First-principles data

crystal & space group & case & method & remark & result \\
\hline
RuIrCo (11$\bar{2}$0) surface & P3m1 & 6.6 Å film & GGA-PBE & doubtful: it includes the strain energy of another functional's geometry & surface energy γ 2.6 J m⁻² \\
RuCuAl$_4$ & I422 & - & PET-OMat-S (machine-learned potential) & without LO-TO splitting & highest phonon wavenumber at q = 0 (without LO–TO splitting) 364 cm⁻¹ \\
Cu$_3$Ni & Pm$\bar{3}$m & - & SevenNet-l3i5 (machine-learned potential) & - & ΔE$_f$ 0.0 eV per atom \\
Cs2HgO2 & I4/mmm & neutral Cs vacancy, under -2% of biaxial strain in the (001) plane, 25-atom cell & PBEsol+D3 & - & total spin moment per cell 1 μB; largest local spin magnetic moment μ$_{spin}$ 0.109 μB \\
reidite (zirconium silicate) & I4$_1$/a & (101) surface, 12.9 Å film & optB86b-vdW & doubtful: it includes the strain energy of another functional's geometry & surface energy γ 1.9 J m⁻² \\
Hf2Zr2N3 & R3m & neutral N vacancy (next to 6 Zr), under -0.8% of biaxial strain in the (0001) plane (on the ordered crystal's own axes), 28-atom cell, from the pure elements & GGA-PBE & - & defect formation enthalpy ΔH$_f$ 3.2 eV \\
Ge$_4$STe$_2$Se & - & sheet & GGA-PBEsol & - & mixing enthalpy ΔH$_{mix}$ with respect to Ge$_4$SSe$_3$ and Ge$_4$STe$_3$ in the same 2D structure 3.373 meV/atom \\
PtNiCuAl$_3$ & P4mm & - & SevenNet-l3i5 (machine-learned potential) & without LO-TO splitting & highest phonon wavenumber at q = 0 (without LO–TO splitting) 362 cm⁻¹ \\
Al$_3$SbAs$_2$ & Imm2 & S dopant on a Sb site ($\mathrm{S_{Sb}}$), 1 in 5 & PET-MAD-S 1.6 (machine-learned potential) & - & substitutional energy -1.2 eV \\
ScInN$_2$ (001) surface & I4$_1$/amd & 9.1 Å film & optB86b-vdW & - & calculated smallest direct gap 0.805 eV \\
auricupride (AuCu$_3$) & - & (111) surface, 6.5 Å film & MS2 & doubtful: it includes the strain energy of another functional's geometry & surface energy γ 1.5 J m⁻² \\
SnGeSi (11$\bar{2}$0) surface & P3m1 & 6.2 Å film, hydrogen-capped & r²SCAN & - & electron affinity 3.2 eV \\